| Compound | Space group | Case | Theory | Remark | Top optical phonon [cm⁻¹] | measured |
|---|---|---|---|---|---|---|
| NbC | #225 | with the lattice vectors of ZrC | PET-OMAD-S (machine-learned potential) | without LO-TO splitting | 382 | unstrained NbC (Fm-3m): zone-centre TO phonon = 17 THz (zone-centre optical mode, TO and LO not distinguished) |
| TaVCSn | Pmm2 | - | DFT-PBE | without LO-TO splitting | 693 | - |
| NbNiAl2 | #119 | under biaxial strain of +3% in the (001) plane, other dimensions fixed | MACE-MPA-0 (machine-learned potential) | without LO-TO splitting | 300 | - |
| Sr2OBr2 | #65 | - | SevenNet-0 (machine-learned potential) | without LO-TO splitting | 363 | - |